Na₂LaNiAl₂₁O₃₅ in P1̄ by r²SCAN → shear modulus 95 GPa, Young's modulus 241 GPa
Ba2SF2 in P-3m1 by r²SCAN+rVV10 → shear modulus 25 GPa, Young's modulus 65 GPa
scheelite-type silver pertechnetate by r²SCAN → shear modulus 14 GPa, Young's modulus 37 GPa
Nb₅V₇O₃₀ in P2 by r²SCAN+rVV10 → shear modulus 45 GPa, Young's modulus 103 GPa
Ba3Y2O6 in Cmce by r²SCAN → shear modulus 29 GPa, Young's modulus 76 GPa
Tb₇MnBr₁₂ in R3̄ by r²SCAN+rVV10 → shear modulus 14 GPa, Young's modulus 35 GPa
Zr₂Ti₁₉Al₃₉ in Pmm2 by r²SCAN → shear modulus 86 GPa, Young's modulus 208 GPa
Zr₁₁N₁₂ in R3̄m by r²SCAN → shear modulus 121 GPa, Young's modulus 308 GPa
Al4SbAs3 in P63mc by r²SCAN+rVV10 → shear modulus 40 GPa, Young's modulus 100 GPa
In2Zr6C3S6 in P-31m by r²SCAN → shear modulus 46.9 GPa, Young's modulus 113 GPa
CsLi6Ti12B32 in P6/mmm by r²SCAN → shear modulus 86 GPa, Young's modulus 195 GPa
copper aluminum ditelluride in P2₁/c by r²SCAN+rVV10 → shear modulus 18 GPa, Young's modulus 46 GPa
CaFe2Si2 in I4/mmm by r²SCAN → shear modulus 67 GPa, Young's modulus 162 GPa
Li2Pd2Be in I4/mmm by r²SCAN → shear modulus 33 GPa, Young's modulus 82 GPa
PdTi₁₁O₂₄ in C222 by r²SCAN+U → shear modulus 64 GPa, Young's modulus 172 GPa
RuSO₄ in Cmcm by r²SCAN → shear modulus 59 GPa, Young's modulus 149 GPa
CdZnIn₄Se₄S₄ in F4̄3m by r²SCAN → shear modulus 25 GPa, Young's modulus 66 GPa
Dy₆Co₂Ga in Immm by r²SCAN → shear modulus 30 GPa, Young's modulus 76 GPa
Tb₂Sc₂SnSiO in C2/m by r²SCAN → shear modulus 57 GPa, Young's modulus 141 GPa
Co₄GeC₁₃O₁₃ in P1̄ by r²SCAN+rVV10 → shear modulus 6 GPa, Young's modulus 15 GPa
Sn₄NbO₆ in P2₁2₁2 by r²SCAN → shear modulus 14 GPa, Young's modulus 37 GPa
Sc10RuRhPd6CuHg in P4mm by r²SCAN → shear modulus 39 GPa, Young's modulus 105 GPa
PdSnF₆ in R3̄ by r²SCAN → shear modulus 20 GPa, Young's modulus 49 GPa
Y5GaS4 in Cmcm by GGA-PBEsol → shear modulus 44 GPa, Young's modulus 114 GPa
CsIr₄Ge₃ in P4/mmm by r²SCAN+rVV10 → shear modulus 36 GPa, Young's modulus 91 GPa
LiRhP₂O₇ in P2₁ by r²SCAN+D4 → shear modulus 52 GPa, Young's modulus 129 GPa
Hf4Zr12C15 in Im-3m by r²SCAN → shear modulus 170 GPa, Young's modulus 406 GPa
MnHf(BO₃)₂ in R3̄ by r²SCAN+U → shear modulus 70 GPa, Young's modulus 182 GPa
Zr₅ZnSn₃ in Cmcm by r²SCAN → shear modulus 49 GPa, Young's modulus 128 GPa
GeSi₁₁C₁₂ in P31m by r²SCAN → shear modulus 199 GPa, Young's modulus 460 GPa
Y₂HfMo₂Ge₄ in P2₁/c by r²SCAN → shear modulus 93 GPa, Young's modulus 229 GPa
TlBi15O8F32 in P1 by r²SCAN+rVV10 → shear modulus 32 GPa, Young's modulus 83 GPa